Calculated properties

Formula & Case & Method & Remark & Result \\
\hline
bare (110)-oriented Mo & band of the antisymmetric C-H stretch of CH2 bonded to C and Ru (2 modes per cell) at the reacting site after the step Ru(dmbd)(CO)3 → Ru(dmbd)(CO)2* + CO* (dmbd = 2,3-dimethylbutadiene), computational cell 1.1 nm² in area & r2SCAN+rVV10 & the product may have lower forms & average length of the stretching bonds 1.085 Å; bond-parallel Cartesian force constant k∥ between the two bonded atoms 32.2 eV/Å² \\
amorphous Si3N4 with 4.3 NH2 and 4.3 NH per nm² & band of the antisymmetric N-H stretch of hydrogen-bonded NH2 bonded to Si (one mode per cell) at the reacting site before the step N-H* + HfCl4 → N-HfCl3* + HCl, 1.2 nm² cell & rev-vdW-DF2 & one small patch, and a learned potential made the glass & average length of the stretching bonds 1.017 Å \\
Q³ α-cristobalite SiO2(101) surface (4.9 SiOH nm⁻²) & band of the O-H stretch of OH bonded to Hf and Si (one mode per cell) at the reacting site before the step O-Hf(OMe)3* + H2O → O-Hf(OH)(OMe)2* + MeOH (earlier: Hf(OMe)4 monomer binds at O-H and loses OMe as MeOH), computational cell 1.6 nm² in area & PBEsol & - & average length of the stretching bonds 0.985 Å \\
clean Si(001)-2×1 & band of the antisymmetric Ge-H stretch of GeH2 bonded to two Ge (mixed with the Ge-H stretch of GeH2 bonded to Ge; one mode per cell) at the reacting site after the step Ge2H6(g) → Ge2H5* + H* (at the two atoms of one dimer (bare Ge and bare Ge)), 2.4 nm² cell & r2SCAN+rVV10 & the product may have lower forms & average length of the stretching bonds 1.530 Å; bond-parallel Cartesian force constant k∥ between the two bonded atoms 15.9 eV/Å²; portion of the band attributable to the stated motion 66 % \\
bare (0001)-oriented Ru & band of the Si-F stretch of F bonded to Ru and Si (mixed with the Si-F stretch of F bonded to Si; one mode per cell) at the reacting site before the step F* + SiF3* → SiF4 (earlier: SiF4 dissociates at its bond to F), computational cell 1.0 nm² in area & PBEsol & - & average length of the stretching bonds 1.664 Å \\
a-InGaZnO4 with 6.9 surface OH sites per nm² & band of the Si-O stretch of O bonded to Ga and Si (one mode per cell) at the reacting site before the step O-Si(SiCl3)Cl2* + H2O → O-Si(SiCl3)Cl(OH)* + HCl (earlier: Si2Cl6 binds at O-H and loses Cl as HCl; SiCl3 = trichlorosilyl), computational cell 1.2 nm² in area & PBEsol & one small patch, and a learned potential made the glass & average length of the stretching bonds 1.597 Å \\
bare (110)-oriented W & band of the antisymmetric W-O stretch of O bonded to Mo and two W (one mode per cell) at the reacting site after the step MoO2Cl2 → MoO2Cl* + Cl*, computational cell 1.1 nm² in area & r2SCAN+rVV10 & the product may have lower forms & average length of the stretching bonds 2.160 Å; bond-parallel Cartesian force constant k∥ between the two bonded atoms 5.9 eV/Å² \\